First-principles data

When Fe(SeO₄)F (C2/c, monoclinic) is calculated with r2SCAN+U, the net magnetic moment is 0.00 μB per atom.
When BaPtGeO6 (P312) is calculated with DFT (r2SCAN), the net magnetic moment is 0.00 μB per atom.
We ran DFT (r2SCAN) on KEuPdO₃ (C2/m, monoclinic) and found that its net magnetic moment is 1.00 μB per atom.
We ran DFT (r2SCAN) on MoPt2-type VPt₂ and found that its net magnetic moment is 0.00 μB per atom.
We ran DFT (r2SCAN) on Ba₃IrO₆ (P4/mnc, tetragonal) and found that its net magnetic moment is 0.00 μB per atom.
We ran r2SCAN+U on FeGeO₃ clinopyroxene and found that its net magnetic moment is 0.00 μB per atom.
When BaGd2PtO5 (P4/mbm) is calculated with DFT (r2SCAN), the net magnetic moment is 0.00 μB per atom.
We ran r2SCAN+rVV10 on Mn₂NbS₆ (C2/m, monoclinic) and found that its net magnetic moment is 0.58 μB per atom.